{"formula": "the aqueous cleavage of the Sc-N bond of Sc(OH)2(H2O)-NHSc(OH)2(H2O) (a cluster model of ScN) by HF with H3O⁺", "case": "3 further explicit waters, etchant at 1 mol/L, its parts already together, a path on which the metal first binds the new group", "xc": "PBE0-D3(BJ)/SMD//B3LYP-D4", "remark": "this method missed its lab check; the change with temperature is unreliable; the metal has fewer neighbors than in many solids, so may react far more easily than its film; the metal may hold too few waters; ωB97M-V's barriers on metals are below measured ones; forms with a further bridge, which can be much lower, were left out", "common logarithm of the transition-state theory (TST) rate per bond per second with 1 molar pre-associated etchant at 80 °C": 6.4}
{"formula": "a rearranged form of bare monoclinic ZrO2(001), after replacing 2.8 O per nm² by S", "case": "1.07 nm² cell", "xc": "r²SCAN+rVV10", "vacuum potential energy step change from the unmodified surface, relative to the deep-slab potential [eV]": 0.54}
{"formula": "Rh(acac)(cod) adsorbed on Rh(211)", "case": "acac: acetylacetonate, cod: 1,5-cyclooctadiene", "xc": "detailed balance with unit sticking on optB88-vdW//rev-vdW-DF2", "remark": "the same calculation in rev-vdW-DF2 missed its lab check on binding energies", "base-10 logarithm of the desorption rate constant in s⁻¹ at 200 °C": -18.3, "base-10 logarithm of the desorption rate constant in s⁻¹ at 300 °C": -11.8, "base-10 logarithm of the desorption rate constant in s⁻¹ at 400 °C": -7.2}
{"formula": "a-In–Ga–Zn–O with cation ratio In:Ga:Zn = 1:2:1", "case": "12 O atoms (those within 4 Å of the defect) at an O vacancy (charge 0; the missing O was bonded to 2 Ga and 1 Zn; nearest metals Ga at 1.6 Å, Ga at 1.9 Å, Zn at 2.6 Å, Ga at 3.0 Å and Ga at 3.1 Å)", "xc": "DFT (r2SCAN)", "remark": "not checked against measurements; a learned potential made the glass", "average initial-state O 1s BE shift vs. the same atoms in the defect-free cell [eV]": 0.03}
{"formula": "rock-salt MgO with 2 Li on Mg sites and 2 F on O sites in a 16-formula-unit supercell", "case": "lowest arrangement found, stress-free, space group Fmmm, pseudocubic axes a ≤ b ≤ c", "xc": "DFT (PBEsol)", "remark": "not checked against measurements", "lattice parameter a [angstrom]": 4.204, "b-axis length [angstrom]": 4.208, "c [angstrom]": 4.208, "cell volume divided by the number of formula units [Å³]": 18.61}
{"formula": "ferroelectric orthorhombic HfO₂", "case": "substitutional N impurity at the O site adjacent to a substitutional Sc impurity at the Hf site (N_O–Sc_Hf), charge +3, spin 1/2, on the O site with 3 Hf at a mean 2.10 Å, about C1 symmetry, nucleus: Sc with 6 O at 1.96 to 2.27 Å and 1 N at 2.29 Å, part of the defect, 2.29 Å from the atom with the most spin", "xc": "r²SCAN on HSE06 geometries", "remark": "transition-metal guests' couplings missed their lab check; the electron may be partly the host's own", "scandium-45 isotropic hyperfine constant [MHz]": -17.5, "axial ⁴⁵Sc HFC parameter b (A_∥ = A_iso + 2b) [MHz]": 3.59}
{"formula": "Ru6 adsorbed on NH₂-terminated α-cristobalite SiO₂(101) with 4.9 groups per nm²", "case": "without surface reaction", "xc": "rev-vdW-DF2", "remark": "the same calculation in r2SCAN+rVV10 missed its lab check; an atom lies within the surface; may include a change of the surface itself; the two forms lie at unlike depths, so it's no preference of shape; the flat form may be barely stable, or a saddle; the surface is metastable, as it has a lower form; the flat form isn't level", "energy of the heaped or upright form relative to the flat-lying form [eV]": -5.43}
{"formula": "S substituting for Al at the coincidence interface of RuAl(110) with N-terminated TiN(111)", "case": "one solute atom per 1.64 nm², matched at 13:21 surface cells, rotated by 11.3°, TiN strained by 1.7% and -1.2%", "xc": "DFT (r2SCAN)", "remark": "this method missed its lab check; an idealized interface, with no sites tried inside the TiN; the host has moments that may be an artifact; may not be fully relaxed", "change in Griffith work of interfacial separation per solute atom (Rice-Wang, negative if embrittling), solute on the TiN fracture surface [eV]": 2.28, "change in ideal work of separation per unit area on solute segregation, solute remaining on the TiN surface [J/m^2]": 0.22}
{"formula": "aqueous conversion of [Co(NH2OH)3(H2O)3]²⁺ (octahedral, quartet, ligand bound by 1 O on N and 2 amine N, protonated at O on N ×2 and amine N) to [Co(NH2OH)3(H2O)3]²⁺ (octahedral, doublet, ligand bound by 3 amine N, protonated at O on N ×3)", "case": "ligand, in any protonation state: hydroxylamine", "xc": "ωB97M-V/SMD//B3LYP-D4 with 12 explicit outer waters and a learned potential's vibrations", "remark": "not checked against measurements; unsure by about 10 kJ/mol", "standard Gibbs free energy change at 25 °C [kJ mol⁻¹]": 48.0}
{"formula": "hydroxylated α-Al2O3(0001), with 15.3 bridging OH per nm²", "case": "band of the bend of OH bonded to two Al (the highest in wavenumber of 3 such; one mode per cell) at the reacting site after the step O-SiMe3* + Al2Me6 → O-Al2Me5* + SiMe4 (earlier: SiMe3(NMe2) binds at O-H and loses NMe2 as HNMe2), 1.4 nm² cell", "xc": "rev-vdW-DF2", "remark": "not checked against measurements; the product may have lower forms", "infrared intensity I_⊥ (per cell, field perpendicular to the surface plane) [km/mol]": 4.8}
{"formula": "freestanding (1̄11)-oriented monoclinic Hf₀.₅Zr₀.₅O₂ (P21/c) thin film with a thickness of 6 cation layers", "case": "Hf and Zr in alternate planes, bare, 2 Nd on Hf sites and 1 O vacancy per 44 Å² cell, dopants in the second cation layer", "xc": "r²SCAN+rVV10", "remark": "this method missed its lab check; includes a move of the O vacancy to the surface", "E_seg, energy with the dopants at the segregated site minus that with them at the film center [eV per Nd]": -0.462}
{"formula": "O substituted for the threefold N of a dangling bond backed by two Si and one Ga, near the interface of Si₃N₄ with the polar faces of Al₀.₂₅Ga₀.₇₅N", "case": "1.4 Å inside a-Si₃N₄, from interface 1, the metal face (0001) of Al₀.₂₅Ga₀.₇₅N against Si₃N₄", "xc": "hybrid DFT (HSE06)", "remark": "one site in one model", "total spin moment in charge state -1 [μB]": 1, "shortest bond length of the O atom, to Si, charge state -1 [angstrom]": 1.638, "partial charge of the oxygen atom from intrinsic atomic orbitals, charge state -1 [e]": -0.85, "Hirshfeld spin population of the most spin-polarized atom, Ga, charge state -1 [μB]": 0.38}